{"formula": "MgRuCoSi", "sg": "F-43m, no. 216", "case": "(110) slab, 6.2 Å thick film", "xc": "DFT (r2SCAN)", "mean distance to the nearest neighbour [Å]": 2.440, "distance between the film's outermost nuclei [Å]": 5.100, "shortest distance between two atoms [Å]": 2.357}
{"formula": "RbTlS", "sg": "C2/m, no. 12", "case": "(110) slab, 8.4 Å thick film", "xc": "DFT-PBEsol", "mean distance to the nearest neighbour [Å]": 2.866, "distance between the film's outermost nuclei [Å]": 7.691, "shortest distance between two atoms [Å]": 2.657}
{"formula": "CsCdTlCl6", "sg": "P312, no. 149", "case": "(11-20) slab, 13.6 Å thick film", "xc": "hybrid DFT (HSE06)", "mean distance to the nearest neighbour [Å]": 2.639, "distance between the film's outermost nuclei [Å]": 13.27, "shortest distance between two atoms [Å]": 2.388}
{"formula": "Ni4S", "sg": "P-421c, no. 114", "case": "(001) slab, 5.0 Å thick film", "xc": "DFT (r2SCAN)", "mean distance to the nearest neighbour [Å]": 2.141, "distance between the film's outermost nuclei [Å]": 4.675, "shortest distance between two atoms [Å]": 2.125}
{"formula": "RhAu4", "sg": "I4/m, no. 87", "case": "(100) slab, 9.5 Å thick film", "xc": "DFT (r2SCAN)", "mean distance to the nearest neighbour [Å]": 2.780, "distance between the film's outermost nuclei [Å]": 8.694, "shortest distance between two atoms [Å]": 2.750}
{"formula": "V2MoMn", "sg": "Fm-3m", "case": "(110) surface, 8.3 Å film", "xc": "DFT-PBEsol", "mean distance to the nearest neighbour [Å]": 2.446, "distance between the film's outermost nuclei [Å]": 6.317, "shortest distance between two atoms [Å]": 2.389}
{"formula": "TaNb4Mo5", "sg": "P4/mmm, no. 123", "case": "(110) slab, 4.5 Å thick film", "xc": "DFT (r2SCAN)", "mean distance to the nearest neighbour [Å]": 2.639, "distance between the film's outermost nuclei [Å]": 2.132, "shortest distance between two atoms [Å]": 2.635}
{"formula": "InSnBi", "case": "(100) film, about 9 Å thick, with Hg for the outermost In", "xc": "DFT-PBEsol", "mean distance to the nearest neighbour [Å]": 3.112, "height between the outermost atoms [Å]": 6.871, "distance from a replaced site to the nearest atom of the rest of the film [Å]": 2.991}